DFT results

amorphous SiO2 with 4.1 OH per nm², surface O atom (bonded to Si, and to Si of the adsorbate; 0.3 Å below the adsorbate-free surface's top heavy atom; one of 2 alike) beside the adsorbed product of the step O-H* + O-SiH2Me* → (O)2SiHMe* + H2 (earlier: SiH3Me binds at O-H and loses H as H2), coverage 0.69 per nm² / HSE06 ΔSCF on r2SCAN+rVV10 geometries (remark: its lab check passed, but had no case like this; one small patch, and a learned potential made the glass; the surface is metastable, as it has a lower form; the product may have lower forms) / core-level O 1s binding energy (from the vacuum level of the adsorbate-free surface, calibrated to one measured line): 538.16 eV / core-level O 1s binding-energy shift (relative to the substrate's own line): -0.01 eV
hydroxylated m-HfO2(-111) with terminal and bridging OH coverages of 2.3 and 2.3 nm⁻², surface O atom (bonded to H and Hf, and to Ir of the adsorbate; 0.1 Å above the adsorbate-free surface's top heavy atom) beside the adsorbed product of the step O-H* + Ir(acac)3 → O-Ir(acac)2* + Hacac, coverage 0.76 × 10¹⁴ cm⁻² / HSE06 ΔSCF on r2SCAN+rVV10 geometries (remark: its lab check passed, but had no case like this; the product may have lower forms) / core-level O 1s binding energy (from the vacuum level of the adsorbate-free surface, calibrated to one measured line): 536.65 eV / core-level O 1s binding-energy shift (relative to the substrate's own line): 1.45 eV